Computed values

SiH2Br2 on Si-terminated Mo3Si(110) by r²SCAN+rVV10//rev-vdW-DF2 (remark: the same calculation in rev-vdW-DF2 missed its lab check on binding energies; some starts fell apart, so it may be short-lived) -> adsorption free energy in the harmonic approximation at 200 °C and 10 Pa -0.49 eV, adsorption free energy in the harmonic approximation at 300 °C and 10 Pa -0.22 eV, adsorption free energy in the harmonic approximation at 400 °C and 10 Pa 0.04 eV
CH4 adsorbate on the mixed molybdenum/nitrogen termination of beta-Mo2N(001) by optB88-vdW//rev-vdW-DF2 (remark: the same calculation in rev-vdW-DF2 missed its lab check on binding energies) -> adsorption free energy in the harmonic approximation at 200 °C and 10 Pa 0.65 eV, adsorption free energy in the harmonic approximation at 300 °C and 10 Pa 0.83 eV, adsorption free energy in the harmonic approximation at 400 °C and 10 Pa 1.00 eV
CH2NH on the Al/Ir-terminated (110) surface of IrAl by rev-vdW-DF2 (remark: this method missed its lab check on binding energies) -> adsorption free energy in the harmonic approximation at 200 °C and 10 Pa -0.28 eV, adsorption free energy in the harmonic approximation at 300 °C and 10 Pa 0.00 eV, adsorption free energy in the harmonic approximation at 400 °C and 10 Pa 0.27 eV
F atom adsorbed on PtSi(011), Si-terminated, in the setting with b < a < c by RPBE//rev-vdW-DF2 (remark: the same calculation in rev-vdW-DF2 missed its lab check on binding energies) -> adsorption free energy in the harmonic approximation at 200 °C and 10 Pa -4.27 eV, adsorption free energy in the harmonic approximation at 300 °C and 10 Pa -4.06 eV, adsorption free energy in the harmonic approximation at 400 °C and 10 Pa -3.86 eV
Al(N(CH3)2)2Cp adsorbed on Al-terminated Al3Ta(110) by optB88-vdW//rev-vdW-DF2 (remark: the same calculation in rev-vdW-DF2 missed its lab check on binding energies) -> adsorption free energy in the harmonic approximation at 200 °C and 10 Pa -1.36 eV, adsorption free energy in the harmonic approximation at 300 °C and 10 Pa -1.01 eV, adsorption free energy in the harmonic approximation at 400 °C and 10 Pa -0.67 eV
SiFI3 on the Ni/Si-terminated (111) surface of NiSi by optB88-vdW//rev-vdW-DF2 (remark: the same calculation in rev-vdW-DF2 missed its lab check on binding energies) -> adsorption free energy in the harmonic approximation at 200 °C and 10 Pa 0.52 eV, adsorption free energy in the harmonic approximation at 300 °C and 10 Pa 0.79 eV, adsorption free energy in the harmonic approximation at 400 °C and 10 Pa 1.05 eV
SiH3I adsorbate on Ru/Si-terminated RuSi(110) in the CsCl structure by rev-vdW-DF2 (remark: this method missed its lab check on binding energies; a pose with a barely broken bond is lower; some starts fell apart, so it may be short-lived) -> adsorption free energy in the harmonic approximation at 200 °C and 10 Pa -0.53 eV, adsorption free energy in the harmonic approximation at 300 °C and 10 Pa -0.27 eV, adsorption free energy in the harmonic approximation at 400 °C and 10 Pa -0.02 eV
MoO2Cl2 surface species on tetragonal MoSi2(110) with Mo and Si in the outermost layer by RPBE//rev-vdW-DF2 (remark: the same calculation in rev-vdW-DF2 missed its lab check on binding energies) -> adsorption free energy in the harmonic approximation at 200 °C and 10 Pa -0.47 eV, adsorption free energy in the harmonic approximation at 300 °C and 10 Pa -0.17 eV, adsorption free energy in the harmonic approximation at 400 °C and 10 Pa 0.12 eV
HF adsorbed on Si-terminated MnP-type RhSi(011) (axes b < a < c) by r²SCAN+rVV10//rev-vdW-DF2 (remark: the same calculation in rev-vdW-DF2 missed its lab check on binding energies) -> adsorption free energy in the harmonic approximation at 200 °C and 10 Pa 0.58 eV, adsorption free energy in the harmonic approximation at 300 °C and 10 Pa 0.77 eV, adsorption free energy in the harmonic approximation at 400 °C and 10 Pa 0.95 eV
CO2 on the (211) surface of rhodium by optB88-vdW//rev-vdW-DF2 (remark: the same calculation in rev-vdW-DF2 missed its lab check on binding energies) -> adsorption free energy in the harmonic approximation at 200 °C and 10 Pa 0.56 eV, adsorption free energy in the harmonic approximation at 300 °C and 10 Pa 0.81 eV, adsorption free energy in the harmonic approximation at 400 °C and 10 Pa 1.06 eV
CH3CH(CH3)CH3 adsorbed on the N-terminated (10-11) surface of ε-TaN by r²SCAN+rVV10//rev-vdW-DF2 (remark: the same calculation in rev-vdW-DF2 missed its lab check on binding energies) -> adsorption free energy in the harmonic approximation at 200 °C and 10 Pa 0.35 eV, adsorption free energy in the harmonic approximation at 300 °C and 10 Pa 0.58 eV, adsorption free energy in the harmonic approximation at 400 °C and 10 Pa 0.82 eV
F adatom on Ir(111) by rev-vdW-DF2 (remark: this method missed its lab check on binding energies) -> adsorption free energy in the harmonic approximation at 200 °C and 10 Pa -2.65 eV, adsorption free energy in the harmonic approximation at 300 °C and 10 Pa -2.44 eV, adsorption free energy in the harmonic approximation at 400 °C and 10 Pa -2.24 eV
CH2NH on the Al/Co-terminated (110) surface of CoAl by RPBE//rev-vdW-DF2 (remark: the same calculation in rev-vdW-DF2 missed its lab check on binding energies) -> adsorption free energy in the harmonic approximation at 200 °C and 10 Pa 0.22 eV, adsorption free energy in the harmonic approximation at 300 °C and 10 Pa 0.49 eV, adsorption free energy in the harmonic approximation at 400 °C and 10 Pa 0.77 eV
Mo(CO)6 on the (321) surface of molybdenum by optB88-vdW//rev-vdW-DF2 (remark: the same calculation in rev-vdW-DF2 missed its lab check on binding energies; some starts fell apart, so it may be short-lived) -> adsorption free energy in the harmonic approximation at 200 °C and 10 Pa -3.50 eV, adsorption free energy in the harmonic approximation at 300 °C and 10 Pa -3.17 eV, adsorption free energy in the harmonic approximation at 400 °C and 10 Pa -2.84 eV
Al(C2H5)2F on the Al/Ni-terminated (110) surface of NiAl by optB88-vdW//rev-vdW-DF2 (remark: the same calculation in rev-vdW-DF2 missed its lab check on binding energies) -> adsorption free energy in the harmonic approximation at 200 °C and 10 Pa -0.20 eV, adsorption free energy in the harmonic approximation at 300 °C and 10 Pa 0.08 eV, adsorption free energy in the harmonic approximation at 400 °C and 10 Pa 0.35 eV
cymene adsorbed on Ru(10-11), cymene: p-cymene by rev-vdW-DF2 (remark: this method missed its lab check on binding energies) -> adsorption free energy in the harmonic approximation at 200 °C and 10 Pa -1.55 eV, adsorption free energy in the harmonic approximation at 300 °C and 10 Pa -1.24 eV, adsorption free energy in the harmonic approximation at 400 °C and 10 Pa -0.93 eV
SiF4 on Si-terminated NbSi2(10-12) by rev-vdW-DF2 (remark: this method missed its lab check on binding energies) -> adsorption free energy in the harmonic approximation at 200 °C and 10 Pa 0.85 eV, adsorption free energy in the harmonic approximation at 300 °C and 10 Pa 1.06 eV, adsorption free energy in the harmonic approximation at 400 °C and 10 Pa 1.26 eV
CH3CHCH2 on the Al-terminated (001) surface of θ-phase CuAl2 by rev-vdW-DF2 (remark: this method missed its lab check on binding energies) -> adsorption free energy in the harmonic approximation at 200 °C and 10 Pa 0.21 eV, adsorption free energy in the harmonic approximation at 300 °C and 10 Pa 0.48 eV, adsorption free energy in the harmonic approximation at 400 °C and 10 Pa 0.74 eV
CH2CO adsorbed on Ni(111) by rev-vdW-DF2 (remark: this method missed its lab check on binding energies) -> adsorption free energy in the harmonic approximation at 200 °C and 10 Pa -0.10 eV, adsorption free energy in the harmonic approximation at 300 °C and 10 Pa 0.16 eV, adsorption free energy in the harmonic approximation at 400 °C and 10 Pa 0.43 eV
TiI3 on the Si/Ti-terminated (0001) surface of Ti5Si3 by RPBE//rev-vdW-DF2 (remark: the same calculation in rev-vdW-DF2 missed its lab check on binding energies; its magnetic state may differ from rev-vdW-DF2's) -> adsorption free energy in the harmonic approximation at 200 °C and 10 Pa -1.95 eV, adsorption free energy in the harmonic approximation at 300 °C and 10 Pa -1.67 eV, adsorption free energy in the harmonic approximation at 400 °C and 10 Pa -1.38 eV
AlH2(hfac) on Cu(111), hfac: hexafluoroacetylacetonate by r²SCAN+rVV10//rev-vdW-DF2 (remark: the same calculation in rev-vdW-DF2 missed its lab check on binding energies; a bond is so stretched that an adsorbate may be little more than its pieces) -> adsorption free energy in the harmonic approximation at 200 °C and 10 Pa -0.54 eV, adsorption free energy in the harmonic approximation at 300 °C and 10 Pa -0.25 eV, adsorption free energy in the harmonic approximation at 400 °C and 10 Pa 0.03 eV
AlHCl2 on the (110) surface of tungsten by RPBE//rev-vdW-DF2 (remark: the same calculation in rev-vdW-DF2 missed its lab check on binding energies) -> adsorption free energy in the harmonic approximation at 200 °C and 10 Pa -0.85 eV, adsorption free energy in the harmonic approximation at 300 °C and 10 Pa -0.59 eV, adsorption free energy in the harmonic approximation at 400 °C and 10 Pa -0.34 eV
CH3CH(CH3)CH3 on Al-terminated gamma-TiAl(110) by optB88-vdW//rev-vdW-DF2 (remark: the same calculation in rev-vdW-DF2 missed its lab check on binding energies) -> adsorption free energy in the harmonic approximation at 200 °C and 10 Pa 0.67 eV, adsorption free energy in the harmonic approximation at 300 °C and 10 Pa 0.88 eV, adsorption free energy in the harmonic approximation at 400 °C and 10 Pa 1.09 eV
SiCl3OC(CH3)(CHC(CH3)(O))* on mixed Co/Si-terminated CoSi2(110) by optB88-vdW//rev-vdW-DF2 (remark: the same calculation in rev-vdW-DF2 missed its lab check on binding energies; a lower, chelated state may have been missed) -> adsorption free energy in the harmonic approximation at 200 °C and 10 Pa -0.37 eV, adsorption free energy in the harmonic approximation at 300 °C and 10 Pa -0.04 eV, adsorption free energy in the harmonic approximation at 400 °C and 10 Pa 0.28 eV
Co(CH2CHCH2)(CO)3 on the (0001) surface of cobalt by r²SCAN+rVV10//rev-vdW-DF2 (remark: the same calculation in rev-vdW-DF2 missed its lab check on binding energies; its magnetic state may differ from rev-vdW-DF2's) -> adsorption free energy in the harmonic approximation at 200 °C and 10 Pa -1.38 eV, adsorption free energy in the harmonic approximation at 300 °C and 10 Pa -1.08 eV, adsorption free energy in the harmonic approximation at 400 °C and 10 Pa -0.78 eV
SiCl2 on the Co/Si-terminated (100) surface of CoSi by rev-vdW-DF2 (remark: this method missed its lab check on binding energies) -> adsorption free energy in the harmonic approximation at 200 °C and 10 Pa -1.10 eV, adsorption free energy in the harmonic approximation at 300 °C and 10 Pa -0.84 eV, adsorption free energy in the harmonic approximation at 400 °C and 10 Pa -0.58 eV
CH3I adsorbed on Si-terminated C49-TiSi2(021) (axes a < c < b) by r²SCAN+rVV10//rev-vdW-DF2 (remark: the same calculation in rev-vdW-DF2 missed its lab check on binding energies) -> adsorption free energy in the harmonic approximation at 200 °C and 10 Pa 0.58 eV, adsorption free energy in the harmonic approximation at 300 °C and 10 Pa 0.81 eV, adsorption free energy in the harmonic approximation at 400 °C and 10 Pa 1.03 eV
SiI4 adsorbed on Si-terminated ZrSi2(021) (axes c < a < b) by rev-vdW-DF2 (remark: this method missed its lab check on binding energies; some starts fell apart, so it may be short-lived) -> adsorption free energy in the harmonic approximation at 200 °C and 10 Pa -0.33 eV, adsorption free energy in the harmonic approximation at 300 °C and 10 Pa -0.07 eV, adsorption free energy in the harmonic approximation at 400 °C and 10 Pa 0.19 eV
CH4 on the Al/Sc-terminated (111) surface of Al3Sc by r²SCAN+rVV10//rev-vdW-DF2 (remark: the same calculation in rev-vdW-DF2 missed its lab check on binding energies) -> adsorption free energy in the harmonic approximation at 200 °C and 10 Pa 0.66 eV, adsorption free energy in the harmonic approximation at 300 °C and 10 Pa 0.83 eV, adsorption free energy in the harmonic approximation at 400 °C and 10 Pa 0.99 eV
C2H2 adsorbed at the (011) face of IrSi with Si termination (axis convention b < a < c) by rev-vdW-DF2 (remark: this method missed its lab check on binding energies) -> adsorption free energy in the harmonic approximation at 200 °C and 10 Pa -0.93 eV, adsorption free energy in the harmonic approximation at 300 °C and 10 Pa -0.66 eV, adsorption free energy in the harmonic approximation at 400 °C and 10 Pa -0.40 eV
Rh(CH2CHCH2)(CO)2 on the Al/Rh-terminated (110) surface of RhAl by RPBE//rev-vdW-DF2 (remark: the same calculation in rev-vdW-DF2 missed its lab check on binding energies) -> adsorption free energy in the harmonic approximation at 200 °C and 10 Pa 0.00 eV, adsorption free energy in the harmonic approximation at 300 °C and 10 Pa 0.29 eV, adsorption free energy in the harmonic approximation at 400 °C and 10 Pa 0.59 eV
SiF3CH3 on Si-terminated NiSi2(111) by r²SCAN+rVV10//rev-vdW-DF2 (remark: the same calculation in rev-vdW-DF2 missed its lab check on binding energies) -> adsorption free energy in the harmonic approximation at 200 °C and 10 Pa 0.83 eV, adsorption free energy in the harmonic approximation at 300 °C and 10 Pa 1.05 eV, adsorption free energy in the harmonic approximation at 400 °C and 10 Pa 1.27 eV